Computed values

CrNi2 (#69) by SevenNet-0 (machine-learned potential) (remark: doubtful: it relaxed to a cell whose proportions differ from the given one's by over 8%) → ΔEf -0.1 eV/atom
L12 NbRu3 (Pm-3m) by RPA@PBEsol (remark: doubtful: it includes the strain energy of another functional's geometry) → ΔEf -0.1 eV/atom
Sc4RhCu3 (#123) by HSE06 → mean atomic volume 17 A^3/atom
CoZn (Pmmn) by PBEsol → mean atomic volume 12 A^3/atom
SrPdIn3Ga (Cm) by HSE06 → mean atomic volume 24 A^3/atom
Ti3Rh2In3 (#189) by r2SCAN → computed Eg 0.0 eV
Pb4SO7 (R3) by MACE-MPA-0 (machine-learned potential) → mean atomic volume 14 A^3/atom
Ir2Cu2Al3 (#107) by PBEsol → ΔEf -0.5 eV/atom
Pb5CdSn2S8 (#8), same cell size and shape as Pb5CdSn2Se8 by HSE06 → computed smallest direct gap 1.855 eV
Si2H2Cl4 (P21/c), +0.5% uniaxial strain along [001] by rVV10 → computed Eg 4.4 eV
InB3NP3 (Pm), at 3 GPa by PBEsol (remark: doubtful) → refractive index n (λ = 589 nm) 3.398, extinction coefficient at 589 nm 1.607
In7P5Sb2 (R3m) by SevenNet-0 (machine-learned potential) → ΔEf -0.2 eV/atom
chalcopyrite LiAlTe2, same cell size and shape as LiGaTe2 by PBEsol → mean nearest-neighbor separation 2.649 Å, mean bond length between the Al site and its 4 nearest neighbours 2.622 Å
FeNi12Ag3 (#123) by PBEsol → S-wave velocity of the polycrystalline material 2.949 km/s, Debye temperature from elastic constants 434.3 K
RaNiCl6 (#166) by PBEsol → ΔEf -1.2 eV/atom
HfNb2WC3 (#160), at 1.5 GPa by r2SCAN → relative volume change -0.540 %